Relaxed structures from a DFT study of interstitial Ni at the P core of the 30° Shockley partial in InP (F-43m)

They can include metastable forms and reference structures, such as a clean host or a free molecule. Learned potentials proposed many of the starting structures, and made any amorphous part.

The defect in the dipole's cell (In288NiP288, charge -1, net moment 1 μB), relaxed in r2SCAN:
577
Lattice="22.3452 -20.4671 0.9988 21.172 20.4671 -0.9253 0 0 16.707" pbc="T T T"
P 13.011 9.794 -0.414
In 27.555 7.225 -0.257
P 27.522 9.78 -0.254
In 15.44 10.632 -0.281
In 29.918 10.659 -0.335
P 15.473 13.194 -0.252
P 17.897 6.386 -0.235
P 25.148 6.376 -0.199
In 20.315 7.228 -0.197
P 20.292 9.785 -0.21
In 22.706 10.635 -0.203
P 22.716 13.193 -0.16
In 17.898 14.042 -0.173
In 25.126 14.051 -0.19
P 17.973 16.6 -0.077
P 25.169 16.609 -0.104
In 20.398 17.467 -0.055
In 15.793 0.428 0.039
P 13.436 -0.452 0.097
In 27.999 -2.978 0.228
In 13.494 -3.004 0.294
P 32.98 -3.74 0.363
In 11.169 -6.471 0.519
In 32.954 -6.319 0.477
P 11.146 -3.949 0.544
P 8.746 -7.269 0.632
In 6.404 -2.987 0.755
In 35.421 -2.928 0.847
P 6.574 -0.422 0.894
In 4.184 0.44 1.002
P 42.963 -0.441 1.099
In 40.571 0.425 1.167
P 4.422 2.995 1.246
Ni 9.653 -0.547 1.289
P 35.623 -0.397 1.28
In 6.858 3.853 1.292
P 6.924 6.411 1.407
In 35.93 3.883 1.518
P 35.974 6.433 1.557
In 9.367 7.21 1.601
P 11.869 2.933 1.696
P 33.524 3.125 1.687
In 31.149 7.286 1.702
P 31.135 9.829 1.733
In 11.8 10.675 1.656
In 14.288 3.812 1.833
P 14.244 6.377 1.754
P 28.765 6.385 1.826
In 16.666 7.224 1.843
P 16.658 9.785 1.818
In 26.315 10.625 1.841
P 19.187 2.975 1.942
In 28.829 3.825 1.885
P 21.527 6.377 1.898
In 23.939 7.222 1.89
P 23.907 9.778 1.883
In 19.078 10.632 1.877
P 19.099 13.191 1.918
P 26.309 13.178 1.886
In 21.515 14.047 1.936
P 31.266 -0.454 1.973
P 26.43 2.969 1.951
In 21.597 3.821 1.96
P 21.576 16.605 2.031
In 23.991 17.474 2.004
P 24.179 -0.44 2.098
In 12.093 0.397 2.098
In 19.354 0.424 2.111
In 26.578 0.416 2.064
In 21.942 -16.62 2.25
P 16.965 -0.432 2.152
P 19.534 -17.483 2.298
P 22.011 -14.061 2.334
In 24.427 -13.208 2.337
In 21.996 -6.391 2.332
P 21.93 -3.837 2.252
P 29.236 -3.837 2.349
In 17.09 -2.985 2.284
In 24.342 -2.991 2.261
In 33.511 0.659 2.33
In 17.203 -13.193 2.396
P 17.206 -10.64 2.423
P 24.449 -10.649 2.367
In 19.612 -9.793 2.372
In 26.869 -9.802 2.41
P 19.586 -7.238 2.351
P 26.859 -7.243 2.377
In 14.754 -6.399 2.44
P 14.699 -3.847 2.384
In 31.656 -2.95 2.388
In 29.282 -6.393 2.452
P 31.732 -10.679 2.551
In 12.381 -9.824 2.558
P 12.367 -7.283 2.601
P 34.168 -7.216 2.594
In 9.935 -3.036 2.625
In 7.541 -6.442 2.736
In 36.603 -6.399 2.824
P 7.548 -3.903 2.814
P 36.664 -3.84 2.917
In 39.111 -3.01 3.017
In 7.753 0.497 3.017
P 2.994 -0.431 3.086
In 0.602 0.434 3.146
P 39.373 -0.46 3.236
In 36.983 0.371 3.349
P 10.053 -0.581 3.412
P 8.078 3.012 3.401
P 37.102 2.955 3.57
In 10.566 3.715 3.729
P 10.58 6.31 3.715
In 34.779 7.263 3.662
In 32.383 3.984 3.804
P 32.348 6.511 3.795
In 12.996 7.208 3.822
P 13.008 9.785 3.764
In 29.928 10.645 3.838
P 17.891 6.374 3.942
In 27.558 7.231 3.916
P 27.525 9.784 3.92
In 15.433 10.634 3.896
P 15.46 13.199 3.925
P 15.534 2.958 3.952
P 30.038 2.966 3.96
In 17.951 3.816 4.014
In 25.219 3.821 4.032
P 25.153 6.376 3.975
In 20.309 7.221 3.981
P 20.289 9.779 3.966
In 22.703 10.631 3.974
P 22.714 13.189 4.016
In 17.886 14.041 4.008
In 25.125 14.048 3.985
In 30.126 0.387 4.101
P 22.817 2.97 4.055
P 17.949 16.599 4.112
P 25.174 16.607 4.075
In 20.371 17.467 4.126
P 27.735 -0.451 4.19
P 20.587 -0.437 4.191
In 15.714 0.406 4.221
In 22.978 0.418 4.178
P 23.134 -17.474 4.336
In 25.556 -16.612 4.337
In 20.718 -2.989 4.334
P 13.316 -0.443 4.291
In 18.32 -16.63 4.395
P 25.633 -14.053 4.428
In 20.8 -13.209 4.427
P 23.211 -7.242 4.428
In 18.379 -6.394 4.442
P 18.319 -3.842 4.365
P 25.566 -3.844 4.369
In 27.986 -2.993 4.412
P 18.393 -14.067 4.471
In 28.057 -13.202 4.493
P 20.816 -10.649 4.458
P 28.093 -10.639 4.511
In 16.003 -9.8 4.523
In 23.23 -9.799 4.451
P 15.979 -7.251 4.511
In 25.629 -6.399 4.455
P 32.993 -3.728 4.538
In 13.481 -2.992 4.47
P 13.606 -10.664 4.618
In 30.523 -9.793 4.62
P 30.536 -7.219 4.56
In 11.157 -6.443 4.704
In 32.957 -6.312 4.652
P 11.113 -3.903 4.726
P 8.747 -7.278 4.808
In 6.413 -2.997 4.922
In 35.461 -2.971 5.017
P 6.574 -0.431 5.088
In 33.596 0.651 5.127
In 4.189 0.445 5.191
P 42.892 -0.439 5.284
In 40.5 0.426 5.367
P 4.418 2.999 5.428
P 35.842 -0.473 5.482
In 6.855 3.852 5.49
P 6.922 6.409 5.593
In 35.956 3.889 5.675
P 35.983 6.436 5.739
In 9.365 7.208 5.773
In 11.797 10.674 5.83
P 11.834 2.87 5.889
P 33.568 3.101 5.861
P 14.228 6.349 5.93
In 31.143 7.288 5.904
P 31.134 9.828 5.918
In 14.265 3.777 6.007
In 28.817 3.828 6.027
P 28.759 6.386 5.999
In 16.654 7.209 6.016
P 16.649 9.772 5.991
In 26.316 10.621 6.017
P 19.196 2.975 6.114
P 26.421 2.969 6.125
In 21.605 3.822 6.135
P 21.531 6.377 6.073
In 23.942 7.221 6.063
P 23.907 9.776 6.058
In 19.071 10.622 6.052
P 19.094 13.181 6.091
P 26.306 13.173 6.062
In 21.508 14.04 6.109
P 31.472 -0.382 6.177
P 21.564 16.598 6.2
In 23.972 17.472 6.171
P 17.005 -0.442 6.279
P 24.154 -0.445 6.291
In 19.386 0.425 6.264
In 26.543 0.415 6.265
In 21.923 -16.615 6.428
P 21.928 -3.839 6.437
In 17.112 -2.993 6.449
In 24.339 -2.994 6.443
In 12.092 0.353 6.431
P 19.514 -17.481 6.475
P 22.003 -14.056 6.511
In 24.418 -13.199 6.515
P 24.448 -10.64 6.543
P 19.586 -7.238 6.536
In 21.996 -6.393 6.513
P 14.728 -3.87 6.526
P 29.261 -3.813 6.523
In 17.21 -13.191 6.573
P 17.207 -10.639 6.608
In 19.614 -9.793 6.552
In 26.87 -9.792 6.59
P 26.868 -7.231 6.555
In 14.771 -6.42 6.606
In 29.293 -6.376 6.628
In 31.685 -2.906 6.564
P 31.73 -10.682 6.727
In 12.392 -9.864 6.719
P 12.392 -7.33 6.734
P 34.164 -7.218 6.77
In 7.538 -6.45 6.906
In 9.951 -3.126 6.883
In 36.599 -6.403 7.013
P 7.538 -3.905 6.997
P 36.649 -3.846 7.125
In 39.088 -2.994 7.206
P 2.947 -0.432 7.237
In 7.669 0.436 7.235
In 0.57 0.44 7.301
P 39.313 -0.442 7.458
In 36.922 0.452 7.603
P 8.085 2.961 7.577
P 9.929 -0.645 7.697
P 37.1 3.006 7.763
In 34.771 7.259 7.847
In 10.564 3.728 7.912
P 10.575 6.315 7.889
P 13.007 9.785 7.938
In 32.368 3.897 7.953
P 32.357 6.449 7.964
In 12.996 7.209 7.995
In 29.916 10.642 8.015
P 15.555 2.969 8.121
P 30.001 2.998 8.127
P 17.896 6.384 8.116
In 27.554 7.219 8.097
P 20.288 9.781 8.143
P 27.52 9.774 8.098
In 15.435 10.627 8.072
In 22.702 10.628 8.15
P 15.468 13.189 8.101
In 30.18 0.451 8.208
P 22.817 2.969 8.236
In 17.966 3.829 8.183
In 25.222 3.819 8.213
P 25.147 6.374 8.155
In 20.314 7.225 8.155
P 22.705 13.184 8.192
In 17.892 14.038 8.182
In 25.113 14.036 8.159
P 25.137 16.591 8.244
P 27.786 -0.434 8.339
P 17.96 16.596 8.278
In 20.382 17.466 8.304
P 13.51 -0.488 8.411
P 20.557 -0.434 8.386
In 15.848 0.43 8.36
In 22.954 0.416 8.371
P 23.124 -17.47 8.509
In 25.545 -16.603 8.511
P 25.577 -3.835 8.546
In 20.711 -2.986 8.516
In 18.33 -16.618 8.582
P 25.627 -14.046 8.604
In 20.802 -13.204 8.608
P 20.82 -10.645 8.638
In 23.233 -9.795 8.631
P 23.217 -7.238 8.607
In 18.373 -6.393 8.626
In 25.634 -6.391 8.631
P 18.309 -3.838 8.552
In 13.554 -3.039 8.628
In 27.998 -2.978 8.582
P 18.395 -14.058 8.654
In 28.055 -13.205 8.675
P 28.09 -10.641 8.69
In 15.994 -9.802 8.705
P 15.97 -7.248 8.699
P 30.532 -7.223 8.737
P 32.98 -3.739 8.717
P 13.592 -10.659 8.813
In 30.52 -9.797 8.795
In 11.188 -6.575 8.844
In 32.953 -6.319 8.83
P 11.234 -4.061 8.837
P 8.744 -7.285 8.978
In 6.359 -3.007 9.093
In 35.421 -2.927 9.201
P 6.389 -0.445 9.238
In 4.058 0.471 9.362
P 42.934 -0.442 9.471
In 40.549 0.425 9.529
P 35.627 -0.396 9.635
P 4.407 3.008 9.601
In 6.866 3.829 9.659
P 6.923 6.391 9.77
P 9.977 -0.646 9.949
In 35.931 3.881 9.878
P 35.975 6.431 9.924
P 11.895 2.921 10.044
P 33.525 3.125 10.044
In 9.363 7.206 9.952
In 11.798 10.672 10.008
P 14.247 6.382 10.103
In 31.15 7.285 10.057
P 31.135 9.83 10.088
In 14.306 3.821 10.178
In 28.829 3.826 10.24
P 28.766 6.385 10.181
In 16.671 7.226 10.195
In 23.941 7.224 10.243
P 16.658 9.785 10.171
P 23.91 9.78 10.235
In 19.078 10.631 10.231
In 26.319 10.628 10.193
P 26.314 13.183 10.232
P 31.269 -0.453 10.328
P 19.188 2.976 10.293
P 26.43 2.97 10.306
In 21.599 3.822 10.312
P 21.529 6.378 10.25
P 19.097 13.19 10.272
In 21.513 14.044 10.291
In 12.254 0.402 10.42
In 26.579 0.416 10.421
P 21.569 16.602 10.384
In 23.981 17.469 10.357
P 16.96 -0.43 10.506
P 24.179 -0.439 10.461
In 19.354 0.426 10.468
In 21.928 -16.614 10.609
P 21.931 -3.836 10.614
In 17.107 -2.984 10.64
In 24.343 -2.99 10.618
P 19.523 -17.482 10.655
P 22.004 -14.057 10.691
In 24.418 -13.202 10.697
P 24.445 -10.644 10.723
In 19.613 -9.793 10.73
P 19.588 -7.238 10.713
P 26.858 -7.239 10.733
In 21.998 -6.391 10.69
P 14.719 -3.855 10.742
P 29.235 -3.835 10.703
In 31.656 -2.95 10.742
In 33.514 0.659 10.686
In 17.204 -13.194 10.755
P 17.206 -10.64 10.786
In 26.865 -9.796 10.768
In 14.761 -6.409 10.794
In 29.281 -6.392 10.806
In 9.976 -3.109 10.816
P 31.73 -10.683 10.903
In 12.384 -9.832 10.922
P 34.167 -7.218 10.946
P 12.372 -7.289 10.961
In 7.544 -6.432 11.076
P 7.568 -3.883 11.133
In 36.602 -6.4 11.178
In 7.832 0.421 11.156
P 36.661 -3.841 11.273
In 39.109 -3.011 11.376
P 2.958 -0.437 11.46
In 0.577 0.438 11.519
P 39.371 -0.463 11.605
In 36.982 0.369 11.711
P 8.146 2.928 11.727
P 37.101 2.953 11.929
In 34.776 7.277 12.026
In 10.607 3.733 12.077
P 10.588 6.319 12.061
P 13.011 9.791 12.116
In 32.384 3.988 12.159
P 32.348 6.516 12.151
In 13.006 7.216 12.174
In 15.437 10.638 12.249
In 29.93 10.661 12.188
P 15.536 2.974 12.305
P 30.039 2.969 12.315
P 17.895 6.378 12.295
P 25.154 6.38 12.329
In 20.313 7.224 12.334
In 27.56 7.238 12.27
P 20.293 9.782 12.32
P 27.528 9.793 12.274
In 22.708 10.635 12.327
P 15.463 13.202 12.279
In 25.135 14.053 12.336
P 22.815 2.972 12.41
In 17.958 3.82 12.366
In 25.218 3.823 12.386
P 22.723 13.194 12.368
In 17.889 14.043 12.364
P 25.196 16.613 12.414
P 27.738 -0.45 12.545
In 22.969 0.419 12.536
In 30.127 0.389 12.456
P 17.955 16.6 12.469
In 20.378 17.466 12.486
P 13.271 -0.442 12.624
P 20.574 -0.435 12.555
In 15.687 0.426 12.556
P 23.13 -17.471 12.69
In 25.552 -16.608 12.696
P 18.312 -3.836 12.732
P 25.567 -3.842 12.726
In 20.714 -2.986 12.694
In 18.318 -16.63 12.754
P 18.392 -14.067 12.83
P 25.63 -14.05 12.785
In 20.799 -13.208 12.787
In 28.057 -13.204 12.847
P 20.817 -10.649 12.816
In 23.229 -9.798 12.81
P 23.212 -7.241 12.786
In 18.375 -6.39 12.801
In 25.629 -6.396 12.811
In 13.48 -2.996 12.806
In 27.987 -2.992 12.767
P 28.093 -10.64 12.863
In 16.001 -9.793 12.883
P 15.973 -7.242 12.877
P 30.536 -7.22 12.913
P 32.993 -3.729 12.891
P 13.601 -10.647 12.992
In 30.523 -9.794 12.972
In 11.131 -6.377 13.018
In 32.957 -6.313 13.006
P 11.077 -3.806 13.008
P 8.74 -7.257 13.156
In 6.439 -2.991 13.263
P 6.703 -0.431 13.331
In 35.459 -2.972 13.373
In 4.283 0.432 13.486
In 33.596 0.652 13.484
P 42.899 -0.442 13.663
In 40.507 0.425 13.734
P 35.839 -0.475 13.841
P 4.448 2.988 13.763
In 6.891 3.823 13.809
P 6.936 6.388 13.927
In 35.955 3.892 14.032
P 35.983 6.439 14.095
In 9.37 7.21 14.124
P 11.866 2.924 14.24
P 33.567 3.103 14.215
In 11.8 10.676 14.184
P 14.242 6.376 14.286
In 31.144 7.304 14.256
P 16.659 9.785 14.344
P 31.132 9.846 14.271
In 14.288 3.811 14.368
In 28.818 3.834 14.381
P 21.53 6.377 14.427
P 28.762 6.394 14.353
In 16.667 7.224 14.371
In 23.942 7.223 14.418
P 23.91 9.779 14.413
In 19.08 10.631 14.406
In 26.318 10.628 14.373
P 19.106 13.189 14.445
P 26.311 13.181 14.417
P 31.472 -0.382 14.531
P 19.189 2.976 14.471
P 26.421 2.972 14.479
In 21.6 3.821 14.491
In 21.523 14.048 14.463
In 24.01 17.478 14.521
P 16.946 -0.429 14.637
P 24.153 -0.443 14.644
In 19.344 0.424 14.618
In 26.542 0.418 14.618
P 21.593 16.607 14.551
P 19.518 -17.482 14.831
In 21.928 -16.618 14.786
P 21.927 -3.837 14.794
In 17.082 -2.982 14.805
In 24.338 -2.992 14.798
In 12.108 0.412 14.751
P 22.005 -14.059 14.867
In 17.21 -13.188 14.929
In 24.42 -13.201 14.874
P 24.45 -10.642 14.899
In 19.614 -9.791 14.908
In 26.871 -9.791 14.942
P 19.585 -7.236 14.891
P 26.869 -7.231 14.908
In 21.995 -6.391 14.869
P 14.687 -3.841 14.895
P 29.263 -3.814 14.877
In 31.685 -2.906 14.918
P 17.207 -10.635 14.964
In 14.749 -6.394 14.961
In 29.294 -6.376 14.982
P 31.733 -10.68 15.077
In 12.373 -9.796 15.073
P 12.347 -7.245 15.085
P 34.166 -7.216 15.123
In 9.938 -3.05 15.202
In 7.54 -6.435 15.267
P 7.546 -3.893 15.347
In 36.601 -6.402 15.367
P 36.652 -3.845 15.479
In 7.784 0.465 15.506
In 39.092 -2.995 15.561
P 3.048 -0.427 15.569
In 0.645 0.432 15.65
P 10.03 -0.599 15.796
P 39.313 -0.444 15.817
P 8.098 2.989 15.923
In 36.923 0.451 15.959
P 37.103 3.006 16.115
P 10.581 6.331 16.242
In 34.766 7.277 16.192
In 10.571 3.746 16.267
In 32.367 3.903 16.306
P 32.356 6.455 16.314
In 13.001 7.219 16.354
P 15.549 2.973 16.484
P 30.001 3.001 16.479
In 17.96 3.83 16.543
In 30.18 0.454 16.56
P 22.815 2.969 16.59
In 25.221 3.821 16.566
P 20.544 -0.433 16.728
P 27.787 -0.434 16.69
In 22.945 0.416 16.718
P 23.147 -17.476 16.857
In 18.333 -16.619 16.936
In 25.571 -16.621 16.856
P 18.294 -3.833 16.9
P 25.579 -3.836 16.898
In 20.699 -2.985 16.867
P 18.397 -14.059 17.006
P 25.639 -14.06 16.952
In 20.804 -13.205 16.963
In 28.064 -13.211 17.01
P 20.823 -10.646 16.991
P 28.094 -10.646 17.035
In 23.235 -9.796 16.985
P 15.958 -7.237 17.046
P 23.219 -7.239 16.959
In 18.363 -6.388 16.974
In 25.636 -6.392 16.984
In 15.989 -9.792 17.056
In 30.523 -9.798 17.148
P 30.534 -7.224 17.091
P 13.582 -10.636 17.15
